Simulation summary

1. Ba$_{2}$CoPtO$_{6}$ in Fm-3m, zinc dopant on a cobalt site (ZnCo), substitution level 1/4: r²SCAN+rVV10 (remark: not the ground state) average DOS within approximately ±0.4 eV of the Fermi level 0.432 states/eV per atom, spin polarization around the Fermi energy -80.72 %, M$_{tot}$ per cell 17 μ_B, maximum site-projected spin moment 2.950 μ_B
2. Ag5Cu3 in R-3m: DFT-r2SCAN average DOS within approximately ±0.4 eV of the Fermi level 0.272 states/eV per atom
3. Mo$_{2}$Ir$_{3}$Rh$_{3}$ in P-6m2, neutral antisite molybdenum on the iridium sublattice (MoIr), 24-atom supercell: BEEF-vdW average DOS within approximately ±0.4 eV of the Fermi level 0.712 states/eV per atom
4. NbW$_{3}$Mo$_{2}$C$_{3}$ in P3m1: DFT (LDA) average DOS within approximately ±0.4 eV of the Fermi level 0.442 states/eV per atom
5. CaAg$_{3}$Ga$_{2}$ in P6/mmm: DFT-PBEsol average DOS within approximately ±0.4 eV of the Fermi level 0.389 states/eV per atom
6. CaAgZn$_{4}$ in F-43m, scandium dopant on a calcium site (ScCa), substitution level 1/4: DFT-r2SCAN average DOS within approximately ±0.4 eV of the Fermi level 0.396 states/eV per atom
7. Ta$_{3}$WTi$_{2}$C$_{6}$ in P-1, neutral vacancy on the tantalum sublattice (VTa) (site 1 of 2), 24-atom supercell: DFT-r2SCAN average DOS within approximately ±0.4 eV of the Fermi level 0.261 states/eV per atom
8. MgCo$_{6}$SbAs$_{3}$ in P-6m2, neutral antisite magnesium on the cobalt sublattice (MgCo) (4-fold site), 33-atom supercell: r²SCAN+rVV10 average DOS within approximately ±0.4 eV of the Fermi level 0.501 states/eV per atom, spin polarization around the Fermi energy -4.15 %, M$_{tot}$ per cell 13.72 μ_B, maximum site-projected spin moment 1.325 μ_B
9. Mg$_{2}$Pt$_{9}$Sn in P4/mmm, neutral vacancy on the platinum sublattice (VPt) (site 1 of 4), 24-atom supercell: DFT-HSE06 average DOS within approximately ±0.4 eV of the Fermi level 0.553 states/eV per atom
10. LaPt4Ag in F-43m, Ni substituting for Pt, 1 in 16: DFT-PBEsol average DOS within approximately ±0.4 eV of the Fermi level 0.603 states/eV per atom
11. Ni$_{2}$InSn in Pmm2, neutral vacancy on the indium sublattice (VIn) (next to 2 In, 6 Ni and 1 Sn), 24-atom supercell: DFT-PBEsol average DOS within approximately ±0.4 eV of the Fermi level 0.547 states/eV per atom
12. FeNiGa$_{2}$ in P4/mmm, silicon dopant on a gallium site (SiGa), substitution level 1/16: DFT-HSE06 average DOS within approximately ±0.4 eV of the Fermi level 0.218 states/eV per atom